First-principles data

Bi14 Cs1 Ni14 Te4 Y16 (Pm); r2SCAN+rVV10; density 7.79 g/cm³; energy above competing phases 14 meV/atom; cohesive energy 4.65 eV/atom; states at Fermi level 0.07 per eV per atom
Sc3Nb2Si3 (P63/mcm); PBEsol; density 4.81 g/cm³; energy above competing phases -16 meV/atom; states at Fermi level 0.51 per eV per atom
silver copper niobium selenide AgCu2NbSe4 (P-42m); r²SCAN; density 5.39 g/cm³; energy above competing phases -9 meV/atom; cohesive energy 3.98 eV/atom
niobium tungsten boride Nb3WB4 (Amm2); r²SCAN; density 9.46 g/cm³; energy above competing phases -6 meV/atom; cohesive energy 7.23 eV/atom; states at Fermi level 0.29 per eV per atom
potassium hafnium nitride K3Hf6N8 (P-31m); r²SCAN; density 8.58 g/cm³; energy above competing phases 120 meV/atom; cohesive energy 6.12 eV/atom; states at Fermi level 0.21 per eV per atom
terbium aluminum silicide TbAl2Si2 (P-3m1); r²SCAN; density 4.46 g/cm³; energy above competing phases -9 meV/atom; states at Fermi level 0.31 per eV per atom
Co-Pt compound Co7Pt3 (C2/m); r²SCAN; density 13.32 g/cm³; energy above competing phases 41 meV/atom; cohesive energy 5.09 eV/atom; states at Fermi level 0.70 per eV per atom
nickel gallium arsenide NiGa32As32 (R3m); r²SCAN; density 5.32 g/cm³; energy above competing phases 28 meV/atom; cohesive energy 3.30 eV/atom
Mg-V-Rh compound Mg3VRh4 (Im-3m); r²SCAN; density 7.84 g/cm³; cohesive energy 4.46 eV/atom; states at Fermi level 0.298 per eV per atom
titanium cadmium indium boride Ti4Cd4InB6 (P3m1); r²SCAN; density 6.67 g/cm³; energy above competing phases 42 meV/atom; cohesive energy 4.84 eV/atom; states at Fermi level 0.29 per eV per atom
Mn3InB (Pm-3m); r²SCAN; density 6.73 g/cm³; cohesive energy 3.80 eV/atom; states at Fermi level 0.37 per eV per atom
ZrCo2Al5 (I4/mmm); r²SCAN; density 4.99 g/cm³; energy above competing phases 14 meV/atom; cohesive energy 4.66 eV/atom; states at Fermi level 0.40 per eV per atom
O4 Te1 Tl2 (P42/mbc); r²SCAN; density 7.36 g/cm³; energy above competing phases 57 meV/atom; cohesive energy 3.49 eV/atom [experiment: O4 Te1 Tl2 (phase not stated): density = 6.76 g/cm³ (291 K)]
silver beryllium aluminum telluride AgBe2AlTe4 (I-42m); r2SCAN+rVV10; density 5.26 g/cm³; cohesive energy 3.48 eV/atom
Zr-Ag-Al compound Zr3Ag2Al (P4/mmm); r²SCAN; density 7.34 g/cm³; energy above competing phases 79 meV/atom; cohesive energy 4.59 eV/atom; states at Fermi level 0.81 per eV per atom
Ag2 Hg1 S3 Se1 Si1 (Cm); r²SCAN; density 5.56 g/cm³; energy above competing phases 29 meV/atom; cohesive energy 3.17 eV/atom